DFT results

When substitutional Ti on the Zn site (Ti_Zn) in chalcopyrite zinc germanium diarsenide [No. 122] (1 in 8) is calculated with r2SCAN+rVV10, the substitutional energy is 0.46 eV.
When the (110) facet of SrLa4Ag5 [No. 123] (8.0 Å film) is calculated with r²SCAN (remark: doubtful: the cells may differ in a second way, such as a distortion that only some of them made, so their differences needn't come from the stated change), the surface energy γ is 0.79 J m-2.
When the (100) facet of RbAuSeS2 [No. 15] (12.1 Å film) is calculated with HSE06 (remark: doubtful: the cells may differ in a second way, such as a distortion that only some of them made, so their differences needn't come from the stated change), the separation of the film's two opposite outermost atomic planes is 11.58 Å.
We ran PBEsol on Cs2KInBr4 [No. 139] and found that its formation energy from the elements is -1.55 eV/atom.
We ran r2SCAN+SOC on a neutral vacancy on the Si sublattice (V_Si) in TaSiC2 [No. 115] (32-atom cell, from the pure elements) and found that its defect formation energy is 5.23 eV.
When SnSi4 [Imm2] is calculated with PBEsol (remark: doubtful: it relaxed to a cell whose proportions differ from the given one's by over 8%), the calculated energy separation between the highest filled and lowest empty states is 0.000 eV.
We ran r2SCAN+SOC on the (11-20) facet of LaIrAs2 [No. 166] (10.2 Å film) and found that its E_vac − E_F is 3.74 eV.
When NiAuSnSb [No. 156] is calculated with r²SCAN, the a is 4.138 Å and the lattice constant c is 5.359 Å.